Computed values

C12H8CdN8S2 in P-1 | r2SCAN+rVV10 | 4d-projected electron count per Cd site in the occupied bands 10 | band center ε_4d − E_VBM of occupied Cd states -6.83 eV | 2p-projected electron count per C site in the occupied bands 2.6 | band center ε_2p − E_VBM of occupied C states -5.11 eV | 2p-projected electron count per N site in the occupied bands 3.4 | band center ε_2p − E_VBM of occupied N states -4.23 eV
FrNaCdSe2 in I-4m2 | r2SCAN+rVV10 | average volume of francium atoms by Bader partitioning 43.0 Å^3 | average volume of sodium atoms by Bader partitioning 8.8 Å^3 | average volume of cadmium atoms by Bader partitioning 23.1 Å^3 | average volume of selenium atoms by Bader partitioning 39.3 Å^3
L12 MnPt3 | r²SCAN | interband part of Im ε(ω) at a photon energy of 3 eV 22 | interband part of Im ε(ω) at a photon energy of 5 eV 5.3
ZnIn3 in Pnma | r²SCAN | unscreened Drude plasma energy 7.36 eV | smallest principal Drude plasma energy ħω_p 7.23 eV | lowest plasmon frequency 11.21 eV | localised surface plasmon Q factor (−ε1/ε2) for 633 nm light 2.2 | solar absorptivity of the opaque material 12 % | luminous transmittance of a 10 nm thick film 14 %
Lu2FeAl4Ge2 in I4/mmm, tetragonal | r²SCAN | DOS at the Fermi level 0.37 per eV per atom
ScTi2Al5 in I4/mmm, tetragonal | r²SCAN | Ti–Al nearest-neighbor distance 2.76 angstrom | Sc–Al nearest-neighbor distance 2.83 angstrom
CuMoO4 in P-1, triclinic | r2SCAN+U | average Cu Bader charge 1.30 e | average Mo Bader charge 2.84 e | average O Bader charge -1.03 e
TaVS in P21/c | r²SCAN | V–S nearest-neighbor distance 2.32 angstrom | Ta–S nearest-neighbor distance 2.45 angstrom